| Formula | Symmetry | Theory | E_f [eV/atom] |
|---|---|---|---|
| trigonal NaSc₂S₃ | P3̄m1 | r2SCAN+rVV10 | -2.1 |
| rhombohedral Mg₄HgS₅ | R3m | r2SCAN | -1.4 |
| Li4Hg2P2Se | P-3m1 | r2SCAN+rVV10 | -0.7 |
| tetragonal K₂Cd₂Te₃ | P4₁2₁2 | r2SCAN+rVV10 | -0.9 |
| tetragonal CuMgAuSiTe₄ | I4̄ | HSE06+D3 | -0.3 |
| tetragonal Fe₂PdPt | P4/mmm | r2SCAN | -0.2 |
| tetragonal GaAlP₂ | P4̄m2 | r2SCAN | -0.6 |
| triclinic KMo₂O₄ | P1̄ | HSE06 | -1.9 |
| orthorhombic RaCu₂O₄ | Cmmm | r2SCAN+U | -1.4 |
| tetragonal KNa₂PO₄ | P4̄2₁c | r2SCAN | -2.3 |
| monoclinic K₂AgAuS₂ | C2/m | r2SCANh | -0.9 |
| orthorhombic In₆Ga | Pbcm | r2SCAN | 0.0 |